{"formula": "AlNbO4", "sg": "Cmmm", "xc": "r²SCAN", "average volume per atom [Å³ per atom]": 10.5}
{"formula": "Si2GeP4", "sg": "P21/m", "case": "+1.5% [001] uniaxial strain", "xc": "r²SCAN", "average volume per atom [Å³ per atom]": 22.2}